DFT results

According to HSE06 on r2SCAN geometries, an H atom (of a hydroxyl; nearest O at 0.974 and 2.25 Å; its O has Zn at 1.97 Å (which has 4 O), Zn at 2.18 Å (4 O), In at 2.20 Å (6 O)) at interstitial H (charge -1; as a hydroxyl; nearest metals Zn at 2.5 Å, Zn at 2.6 Å, In at 2.7 Å, Ga at 3.0 Å and Zn at 3.0 Å) in a-InGaZnO (In:Ga:Zn = 1:3:6) (remark: such values missed their lab check, which had only other elements; a learned potential made the glass; it may ionize in a larger cell; metals trap two of the electrons, and in HSE06 such forms are almost never as stable as charge +1; includes a lasting rearrangement of the glass) has an electric quadrupole coupling constant C_Q of the ²H nucleus of 0.277 MHz and a η (EFG) of 0.06.